Simulation summary

hybrid DFT (HSE06) run on zinc-blende GeSi, point defect Ni_Si finished: Ni–Ge nearest-neighbour bond length for charge 0 = 2.27 angstrom, Δr(Ni) from the lattice site, q = 0 = 0.21 angstrom, Ni–Ge nearest-neighbour bond length for charge -1 = 2.28 angstrom, Δr(Ni) from the lattice site, q = -1 = 0.14 angstrom, Ni–Ge nearest-neighbour bond length for charge -2 = 2.28 angstrom, Δr(Ni) from the lattice site, q = -2 = 0.13 angstrom